Calculations on a neutral V_Mn center (site 1 of 3) in Mn₃WO₆ (space group R3) (supercell size: 40 atoms, reference: pure elements) with HSE06 yield a defect formation energy of 3.81 eV.